Simulation summary

Within r²SCAN+U, TaFePb₂O₆ (I4mm, tetragonal) is found to have a cell volume per atom of 13.3 Å3/atom. Within HSE06+D3, SOF₂ (P2₁, monoclinic) is found to have a cell volume per atom of 16.9 Å3/atom. AuPdLi₂ (P4/mmm, tetragonal) was studied in r2SCAN, where its cell volume per atom equals 14.1 Å3/atom. Cr₃FeO₆ (R3, rhombohedral) was studied in r²SCAN+U, where its cell volume per atom equals 9.8 Å3/atom. TaScN₂ (P6₃/mmc, hexagonal) was studied in r2SCAN, where its cell volume per atom equals 10.7 Å3/atom. CdMg₃Sb₈ (C222, orthorhombic) was studied in r²SCAN+rVV10, where its cell volume per atom equals 30.8 Å3/atom. Within r²SCAN+rVV10, Li2BaS2 (I4/mmm) is found to have a cell volume per atom of 20.0 Å3/atom. Within r2SCAN, NiFe₃CaP₁₂ (R-3, rhombohedral) is found to have a cell volume per atom of 13.8 Å3/atom. Within r2SCAN, Sc2WC3 (P3112) is found to have a cell volume per atom of 11.4 Å3/atom. Within r2SCAN, ZrRu₂Ge (Fm-3m, cubic) is found to have a cell volume per atom of 15.2 Å3/atom. hexagonal Y₂O₂S (P-3m1, trigonal) was studied in r2SCAN, where its cell volume per atom equals 16.4 Å3/atom. Li22Cu7Ge7Te4 (R3m) was studied in r²SCAN+rVV10, where its cell volume per atom equals 15.5 Å3/atom. Within r2SCAN, Be4SiAs (Cmmm) is found to have a cell volume per atom of 14.8 Å3/atom. Mo3AlGe4Si (C2) was studied in r2SCAN, where its cell volume per atom equals 14.8 Å3/atom. Within r2SCAN, Ba₂Te₇O₁₆ (P1, triclinic) is found to have a cell volume per atom of 18.3 Å3/atom. AlGa₄Co (I4/mcm, tetragonal) was studied in r2SCAN, where its cell volume per atom equals 15.3 Å3/atom.